PBEsol run on KNaLiAu3P2 (space group R3m, rhombohedral) (remark: doubtful: the cell and its end members may not have kept one structure) finished: energy of mixing from KNa2Au3P2 and KLi2Au3P2 in the R-3m structure = 4.948 meV/atom